DFT results

We ran MS2 on GaP [R-3m] and found that its energy relative to zinc blende is 134.1 meV atom⁻¹. When 4H-silicon carbide (input structure: variant 1 in space group P63mc) is calculated with GFN1-xTB (tight binding), the energy relative to zinc blende is 21.27 meV atom⁻¹. We ran TPSS on wurtzite aluminum antimonide and found that its energy relative to zinc blende is 3.06 meV atom⁻¹. We ran r2SCAN meta-GGA on aluminum nitride (remark: doubtful: it includes the strain energy of another functional's geometry) and found that its energy relative to zinc blende is -24.95 meV atom⁻¹. When gallium nitride [P63/mmc] is calculated with PBE+D2 (remark: doubtful: it includes the strain energy of another functional's geometry), the energy relative to zinc blende is 595.2 meV atom⁻¹. When wurtzite zinc selenide is calculated with WC (remark: doubtful: it includes the strain energy of another functional's geometry), the energy relative to zinc blende is 4.50 meV atom⁻¹. When w-boron arsenide is calculated with PW91, the energy relative to zinc blende is 10.37 meV atom⁻¹. When zinc oxide is calculated with DFT (PBE) (remark: doubtful: it includes the strain energy of another functional's geometry), the energy relative to zinc blende is -7.21 meV atom⁻¹. We ran LAK on rock-salt cadmium selenide and found that its energy relative to zinc blende is 170.2 meV atom⁻¹. When greenockite (cadmium sulfide) is calculated with TPSS (remark: doubtful: it includes the strain energy of another functional's geometry), the energy relative to zinc blende is -3.58 meV atom⁻¹. We ran GFN1-xTB (tight binding) on aluminum phosphide [P63/mmc] and found that its energy relative to zinc blende is 219.3 meV atom⁻¹. When mercury selenide [P63/mmc] is calculated with DFT-LDA (remark: doubtful: it includes the strain energy of another functional's geometry), the energy relative to zinc blende is 147.9 meV atom⁻¹. When wurtzite aluminum arsenide is calculated with PET-OMAD-S (machine-learned potential), the energy relative to zinc blende is 2.61 meV atom⁻¹. We ran MACE-MPA-0 (machine-learned potential) on rock-salt magnesium telluride and found that its energy relative to zinc blende is 77.90 meV atom⁻¹. We ran DFT (PBEsol) on gallium antimonide [Immm] (remark: doubtful: it includes the strain energy of another functional's geometry) and found that its energy relative to zinc blende is 137.4 meV atom⁻¹. We ran r2SCAN+D3(BJ) on anti-litharge copper(I) iodide (remark: doubtful: it includes the strain energy of another functional's geometry) and found that its energy relative to zinc blende is 6.97 meV atom⁻¹. We ran DFT-LDA on boron phosphide [P63/mmc] (remark: doubtful: it includes the strain energy of another functional's geometry) and found that its energy relative to zinc blende is 478.7 meV atom⁻¹.